Simulation summary

an isolated pair of neutral Cd and Cs atoms, lowest electronic state found, head-on collision, by centre-of-mass energy by scalar-relativistic LDA (remark: not checked against measurements) -> distance of closest approach (at 1 eV) 2.692 Å, distance of closest approach (at 3 eV) 2.303 Å, distance of closest approach (at 10 eV) 1.904 Å, distance of closest approach (at 30 eV) 1.576 Å, distance of closest approach (at 100 eV) 1.253 Å, distance of closest approach (at 300 eV) 0.996 Å
orthorhombic ScSi in Cmcm, (1 1 1) face, outer planes as cut: Si/Sc/Sc/Si at depths of 0.0/0.1/0.7/0.9 Å, axes: 4.0 × 9.9 × 3.7 Å by optB88-vdW//rev-vdW-DF2 (remark: not checked against measurements) -> work function 4.27 eV
cubic NiSi2 in Fm-3m, suspended (110)-oriented film, 1.71 nm in thickness,, 9 monolayers by RPBE on rescaled r2SCAN geometries (remark: this method missed its lab check on elements' work functions) -> work function 4.50 eV
sapphire (Al2O3), ruthenium on the aluminum site, q = -1, defect density 1×10²⁰ cm⁻³, without phonon-carrier scattering, orientational average by PBEsol (partly with r2SCAN force constants) + T-matrix and Boltzmann transport (remark: the same calculation in r2SCAN missed its lab check on dopants that give free carriers; the defect's scattering is probably a little low) -> lattice thermal conductivity at 300 K (free paths limited by boundaries to 20 nm) 10.5 W/(m K), lattice thermal conductivity at 300 K (free paths limited by boundaries to 100 nm) 16.0 W/(m K), lattice thermal conductivity at 300 K (free paths limited by boundaries to 1000 nm) 22.9 W/(m K)
gas-phase ligand exchange GeCl4 + Al(N(CH3)2)3 → GeCl3N(CH3)2 + Al(N(CH3)2)2Cl by ωB97X-D3(BJ) -> Ge-N distance (new bond in the first product) 1.80 Å, Ge-N Mayer bond order (new bond in the first product) 1.08, Hirshfeld charge on the Ge in the first product 0.45 e, Al-Cl distance (new bond in the second product) 2.10 Å, Al-Cl Mayer bond order (new bond in the second product) 1.13, Hirshfeld charge on the Al in the second product 0.57 e
amorphous oxide with a metal composition of In:Ga:Zn = 3:1:2, Zn atom (bonded to 4 O at 1.94 to 2.06 Å), melt-quench model no. 7, without defects by r2SCAN with semicore states (remark: such values missed their lab check; a learned potential made the glass) -> quadrupole coupling C_Q of ⁶⁷Zn 14.8 MHz
a-TiO2 with an OH site density of 4.1 sites/nm², HfCl4 adsorbed on a full inhibitor layer of trimethoxy(propyl)silane (bound by Si(nPr)(OMe)3 + H* → SiC5H13O2* + CH4O; 2.0 per nm²), less one molecule per cell,, 1.46 nm² periodic slab model by transition-state theory on optB88-vdW//r2SCAN+rVV10 (remark: not checked against measurements; one patch of a glass that a learned potential made; with estimated vibrations) -> Arrhenius activation energy of molecular desorption (250 °C) 1.80 eV, log10 of the rate constant of molecular desorption in s⁻¹ (150 °C) -3.6, log10 of the rate constant of molecular desorption in s⁻¹ (250 °C) 0.5, log10 of the rate constant of molecular desorption in s⁻¹ (350 °C) 3.3
gaseous BCl2(OEt), name: dichloro(ethoxy)borane by ωB97M-V//ωB97X-D3(BJ) (remark: the ion is at best metastable) -> B 2p share of the extra electron's orbital in the relaxed anion 45 %, Cl 3p share of the extra electron's orbital in the relaxed anion 19 %, B 2s share of the extra electron's orbital in the relaxed anion 19 %, share of the extra electron's orbital in the relaxed anion that lies outside the free atoms' occupied shells 10 %, root-mean-square radius of the extra electron's orbital in the relaxed anion 1.8 Å
surface reaction CH3CHCH(ads) → CH3CCH(ads) + H(ads) on C49-TiSi2(021) with Si termination (lattice parameters a < c < b) by optB88-vdW//rev-vdW-DF2 (remark: the same calculation in rev-vdW-DF2 missed its lab check) -> activation barrier from the adsorbed reactant 1.06 eV
layered hexagonal (held flat) GaN with Sc on 37.5% of the cation sites, stress-free, one quasi-random Ga30Sc18N48 cell by LDA -> lattice constant a 3.441 Å, lattice constant c 4.474 Å
SiH2Cl2 adsorbed on fluorinated rutile SnO2(110) with 4.7 terminal and 4.7 bridging F per nm², intact molecule, surface coverage 0.78 nm^-2 by ωB97M-V//r2SCAN+rVV10 (remark: not checked against measurements; depends on the slab's thickness; at best metastable, as a reacted form is lower in r2SCAN+rVV10) -> adsorption energy (negative if bound) -0.39 eV
gaseous Sb(OH) by PBE0-D3(BJ) -> dipole moment 1.43 D, HOMO energy -5.84 eV, calculated HOMO-LUMO gap 3.20 eV, zero-point energy 31.8 kJ/mol, standard entropy at 298 K 263 J/(mol K), harmonic wavenumber of the strongest infrared band 611 cm-1
antiparallel bilayer HfSe2 with AbC AcB stacking, compressed along the stacking direction at 4 GPa, stacking written bottom first, anions in caps by optB86b-vdW (remark: not checked against measurements) -> electrostatic potential step (vacuum above minus below) 105.0 mV, interlayer shear mode of rigid layers 19.5 cm-1, interlayer breathing mode of rigid layers 45.3 cm-1, mean electrostatic potential at the upper layer's atoms minus the lower's 83.9 mV
O at the Σ5 (001) twist grain boundary in fcc Rh, 1.38 solute atoms per nm² by r2SCAN (remark: this method missed its lab check) -> segregation energy from its most stable site in bulk Rh (negative if bound) (most stable site) -1.05 eV
cleavage of the Ti-N bond by aqueous Cl⁻ in the Ti(OH)3-NHTi(OH)3 cluster model of an oxidized Ti nitride surface, 3 additional explicit waters, etchant concentration 1 mol/L, via initial coordination of the entering group to the metal by ωB97M-V/C-PCM//B3LYP-D4 (remark: this method missed its lab check; includes the metal's uptake of water; the metal may hold too few waters; forms with a further bridge, which can be much lower, were left out) -> Gibbs energy of the reactant complex relative to the separated reactants (25 °C) -23.0 kJ/mol, Gibbs energy of the first transition state relative to the separated reactants (Ti-Cl forms, 25 °C) 27.6 kJ/mol, Gibbs energy of the first intermediate relative to the separated reactants (with the bond whole and a new group other than water on the metal, 25 °C) 8.6 kJ/mol, Gibbs energy of the second transition state relative to the separated reactants (2 H transfers, 25 °C) 95.3 kJ/mol, Gibbs energy of the second intermediate relative to the separated reactants (with the bond whole and a new group other than water on the metal, 25 °C) -19.1 kJ/mol, Gibbs energy of the third transition state relative to the separated reactants (Ti-N breaks, 25 °C) -3.5 kJ/mol
tetragonal (P42/nmc) HfO2 with Er on 6.25% of the cation sites and compensating vacancies on 1.56% of the O sites, stress-free, one quasi-random Hf30Er2O63 cell by r2SCAN (remark: not checked against measurements; the tetragonal cell has distorted in this method) -> shortest edge of the pseudocubic cell 5.079 Å, middle edge of the pseudocubic cell 5.100 Å, longest edge of the pseudocubic cell 5.186 Å
gaseous TaCl(NMe2), name: chloro(dimethylamido)tantalum by ωB97M-V//ωB97X-D3(BJ) (remark: a ground state's spin is unsure; spin-contaminated) -> ground-state spin multiplicity 2
atomic H on Ir(111) by rev-vdW-DF2 -> shortest bond from adsorbate H to surface Ir 1.60 Å
tetragonal Si2Sr, structure optimized with r2SCAN by LAK + Boltzmann transport with a constant mean free path (remark: the same calculation in r2SCAN missed its lab check; a component's sign depends on the scattering that is assumed) -> ordinary weak-field Hall coefficient at 295 K (negative if electron-like) (field along a) 2.66 ×10⁻¹⁰ m³/C, ordinary weak-field Hall coefficient at 295 K (negative if electron-like) (field along c) -1.01 ×10⁻¹⁰ m³/C, ordinary weak-field Hall coefficient at 295 K (negative if electron-like) (averaged over directions) 1.44 ×10⁻¹⁰ m³/C
amorphous HfO2 on monolayer WSe2, model's 2 Se atoms bonded to three W and one Hf in the monolayer WSe2 in a stack by PBEsol on HSE06+D3(BJ) geometries (remark: atoms' shifts narrowly missed their lab check; one small model of the interface) -> mean initial-state Se 3d binding-energy shift (relative to the mean line inside the monolayer WSe2) 0.25 eV, lowest initial-state Se 3d binding-energy shift (relative to the mean line inside the monolayer WSe2) 0.22 eV, highest initial-state Se 3d binding-energy shift (relative to the mean line inside the monolayer WSe2) 0.27 eV
coincidence interface of Rh(111) with Ti(0001), CSL-type match of 16:13 surface cells, in-plane rotation 13.9°, Ti strain 1.6% and 1.6% by r2SCAN (remark: an idealized interface) -> lowest formation energy of an interfacial Rh vacancy (against bulk Rh) 1.39 eV
clean W(110) surface versus an a-SiO2 surface with 4.1 OH groups per nm², initial uptake of (cyclopentadienyl)tris(dimethylamido)hafnium after the inhibitor 1,2,4-triazole (100 Pa; a layer with a one-molecule gap in each cell wherever it stays), precursor partial pressure 10 Pa by transition-state theory on r2SCAN+rVV10 (no better than guessing on published processes) (remark: this method missed its lab check on sticking probabilities; first steps on ideal surfaces, not a film's selectivity; one patch of a glass that a learned potential made; the slab has a lower form; this approach missed its lab check on selectivity; uptake on W(110) may be too high) -> log10 of the uptake rate on W(110) over that on SiO2 (150 °C) 0.0, log10 of the uptake rate on W(110) over that on SiO2 (250 °C) 0.0, log10 of the uptake rate on W(110) over that on SiO2 (350 °C) 0.0
cubic O3Sc2 in Ia-3, nitrogen–hydrogen complex (N_O–H_i), charge 0, C1 symmetry, local vibrational mode: the 2nd highest of 2, a bend or wag of H across its bond to N by HSE06 at r2SCAN's lattice -> harmonic wavenumber 949 cm-1
cleavage of the GaO–OH bond in gas-phase GaO(OH) by B2GP-PLYP-D3(BJ)//ωB97X-D3(BJ) (remark: not checked against measurements) -> bond dissociation energy at 0 K 3.98 eV